Formula & Symmetry & Case & Functional & Hole deformation potential [eV] \\
\hline
Hg2As3P & P21 & temperature: 600, bands: hse06, carriers: holes, doping: 19 & strained cells' levels (r²SCAN, without spin-orbit coupling) & 1.8 \\